Computed values

| formula | case | method | remark | sliding barrier (out of AcBbA CbBaC stacking) [meV per unit cell] | sliding barrier per area (out of AcBbA CbBaC stacking) [meV/Å²] | sliding barrier (out of AcBbA BaAcB stacking) [meV per unit cell] |
|---|---|---|---|---|---|---|
| bilayer of α-In2Se3-type Ga2Se3 (fourfold side down) on α-In2Se3-type Ga2Se3 (fourfold side up) sliding from AcBbA BaAcB to AcBbA CbBaC stacking | atomic planes listed from the bottom, A/B/C for anions and a/b/c for cations | LDA | not checked against measurements; a change to the β form may be easier than sliding | 18.15 | 1.501 | 13.55 |
| a bilayer of α-In2Se3 (fourfold side down) on α-In2Se3 (fourfold side up) sliding from AcBbA BaAcB to AcBbA CbBaC stacking | sites lettered from the bottom, anions in capitals | r2SCAN+rVV10 | not checked against measurements; a change to the β form may be easier than sliding | 20.28 | 1.444 | 19.33 |